Compound  Symmetry  Method  B/G ratio  Speed of sound (longitudinal) [km/s]  Shear-wave speed c_s [km/s]  v_m [km/s]  θ_Debye [K]  κ_ph,min [W m⁻¹ K⁻¹]
AuNbF10  P-1  r²SCAN+rVV10  1.98  2.28  1.25  1.39  171  0.45